Calculated properties

| Formula | System | Method | Remark | Result |
|---|---|---|---|---|
| aqueous-phase peroxyacetic acid oxidation of the Si-H bond in a Si(GeH3)(SiH3)2-H cluster representing SiGe | etchant conc. 1 M, single-step oxidation, 3 added explicit H₂O | LC-ωPBE-D3(BJ)/SMD//B3LYP-D4 | this method missed its lab check; B3LYP-D4 and ωB97M-V disagree, so the saddle may be misplaced | Δ‡G at 25 °C (greatest increase from the reactants or any preceding local minimum) 163.0 kJ mol⁻¹; decadic logarithm of the Eyring–Polanyi rate per bond in s⁻¹ at 25 °C with etchant at 1 mol dm⁻³ -15.8 |
| oxidation reaction between H2SO5(aq) and the silicon-carbon bond of SiF3-CH3 (cluster representation of a low-permittivity organosilicate) | 3 further explicit waters, etchant at 1 mol/L, its parts already together, an alternative to the lowest path found, one-step oxidation | r²SCAN-D4/SMD//B3LYP-D4 | this method missed its lab check | Δ‡G at 25 °C (greatest increase from the reactants or any preceding local minimum) 105.8 kJ mol⁻¹ |
| Si(OSiH3)(OH)2–OSiH3 + H3O⁺(aq) (Si–O acid hydrolysis, SiO2 cluster model) | extra explicit H2O: 3, etchant: 1 M, path: second alternative to the lowest found, mechanism: associative | DLPNO-CCSD(T)/CBS//B3LYP-D4 plus ωB97M-V/SMD solvation | this method missed its lab check; probably too high, as the hydronium must stay beside the bond | Δ‡G at 25 °C (greatest increase from the reactants or any preceding local minimum) 104.1 kJ mol⁻¹ |
| the aqueous cleavage of the Si-O bond of Si(CH2Cl)(OH)2-OSiH3 (a cluster model of a low-k film or a silane's monolayer) by HF | 3 further explicit waters, etchant at 1 mol/L, associative path | ωB97M-V/C-PCM//B3LYP-D4 | this method missed its lab check | Δ‡G at 25 °C (greatest increase from the reactants or any preceding local minimum) 66.6 kJ mol⁻¹; decadic logarithm of the Eyring–Polanyi rate per bond in s⁻¹ at 25 °C with etchant at 1 mol dm⁻³ 1.1 |